First-principles data

MnCo₃Pd (space group Imm2), -3.6% biaxial strain in the (010) plane by v2-sregTM -> calculated band gap 0.0 eV
FePt5 (space group P4/mmm), spins up-up-down by AM05 -> calculated band gap 0.0 eV
Li₂InScSSe₃ (space group P1), on the lattice of Li2InAlSSe3 by MS2 -> calculated band gap 2.7 eV
GdInCl₆ (space group C2/c) by r2SCAN+D3(BJ) -> calculated band gap 4.0 eV
Np (space group P4/nmm), +2% biaxial strain in the (001) plane by DFT-HSE06 -> calculated band gap 0.0 eV; vs measured: unstrained Np (β, P4/nmm): band gap = 0 eV (metallic, no gap)
Pt₂Al₃ (space group P3̄m1) by SCAN -> calculated band gap 0.0 eV
BaPbHgO2I2 (space group Cm) by evGW@r2SCAN -> calculated band gap 4.2 eV
ZnSiO₃ (space group Ibam), +2% uniaxial strain along [001] by DD-r2SCANH -> calculated band gap 7.7 eV
ordered IrSbTe₀.₂₅S₀.₇₅ (space group R3), on the lattice of Ir4Bi4TeS3 by revPBE0 -> calculated band gap 2.4 eV
AlWN₃ (space group Pmc2₁) by DFT-HSE06 -> calculated band gap 2.0 eV
AgGa₂PSe₂ (space group I4̄m2), +0.5% biaxial strain in the (001) plane by DFT-HSE06 -> calculated band gap 1.3 eV
V₁₂Cu₃Ni (space group I4/mmm), on the lattice of Ti12Cu3Ni by DFT-HSE06 -> calculated band gap 0.0 eV
Sr₃Mg₃In₂Ga (space group P6̄2m), on the lattice of Ca3Mg3In2Ga by DFT-r2SCAN -> calculated band gap 0.0 eV
Pt₂ZnGe₂ (space group P3̄m1), at 8 GPa by mTASK -> calculated band gap 0.0 eV
Na₃PO₄ (space group I4̄2m) by r2SCAN+D4 -> calculated band gap 4.6 eV
La₃Cu₃Sb₄ (space group I4̄3d) by vdW-DF2 -> calculated band gap 0.4 eV
NaH₆PO₆ (space group P2₁2₁2₁) by DFT (LDA) -> calculated band gap 5.2 eV
CS₁₄ (space group R3̄m), -1.5% biaxial strain in the (0001) plane by M06-2X -> calculated band gap 6.0 eV
Ba₃GaAlSn₂ (space group Imm2) by vdW-DF-cx -> calculated band gap 0.0 eV
Se₂Te (space group C2) by M06-SX -> calculated band gap 1.6 eV
SrPtMnGe2 (space group I-4m2) by SCAN -> calculated band gap 0.0 eV
C24H20Si (space group P-421c), -1% biaxial strain in the (110) plane by non-SCC DFTB+LJ (tight binding) (remark: doubtful: the cell may not be fully relaxed) -> calculated band gap 5.2 eV
VTaS4 (space group P21212) by DFT-HSE06 -> calculated band gap 0.0 eV
ordered Mg₀.₄Cd₀.₄Zn₀.₂S (space group P1), P1 order with 50% unlike pairs by DFT-PBEsol -> calculated band gap 2.0 eV